DFT results

Q: What does GGA-PBEsol give for the band of the Si-O stretch of OH bonded to Si (mixed with the motion of the slab's own bonds; the higher in wavenumber of 2 such; one mode per cell) at the reacting site after the step O-HfCl3* + H2O2 → O-HfCl2(OOH)* + HCl (earlier: HfCl4 binds at O-H and loses Cl as HCl) on α-cristobalite SiO2(101) with 4.9 single silanols per nm² (1.6 nm² cell) (remark: not checked against measurements; the product may have lower forms; rough, from few k-points)?
A: The absolute IR intensity A per cell (E ∥ surface, both directions summed) is 110 km/mol.

Task: estimate the r2SCAN molecular dynamics result for the recoil ejection of Hf(OH) from the surface of amorphous HfO2 with 6.7 OH per nm² (kick along the outward normal to the group Hf(OH) as a whole, which has 5 Hf-O bonds to the surface and whose Hf lies 3.64 Å below the highest atom, 1.19 nm² cell at 0 K, one trajectory after a recoil of 21.96 eV, the departing fragment being the kicked atoms with any ligands that hung on them, less any that have broken away) (remark: may be off, as the trajectory didn't conserve energy well; a learned potential made the glass).
Answer: restoring (binding) force on the ejecting fragment at 102.57 fs 2.06 eV/Å, restoring (binding) force on the ejecting fragment at 124.96 fs 1.42 eV/Å, restoring (binding) force on the ejecting fragment at 147.2 fs 0.48 eV/Å, restoring (binding) force on the ejecting fragment at 171.47 fs 1.98 eV/Å, restoring (binding) force on the ejecting fragment at 198.63 fs 1.16 eV/Å and restoring (binding) force on the ejecting fragment at 227.11 fs 1.14 eV/Å